We ran transition-state theory on r²SCAN+rVV10 on the reaction O-H* + O-SiI3* → (O)2SiI2* + HI (later ligand exchange; following O-H* + SiI4 → O-SiI3* + HI; the grafted Si is bonded to one O of the surface) on amorphous SiO2 with 4.1×10¹⁴ OH/cm² (1.45 nm² supercell) (remark: this method missed its lab check on barriers; one patch of a glass that a learned potential made) and found that its log10 of the rate constant of crossing the barrier in s⁻¹ (100 °C) is -5.3, its log10 of the rate constant of crossing the barrier in s⁻¹ (200 °C) is -1.7, its log10 of the rate constant of crossing the barrier in s⁻¹ (300 °C) is 0.6 and its log10 of the rate constant of crossing the barrier in s⁻¹ (400 °C) is 2.2.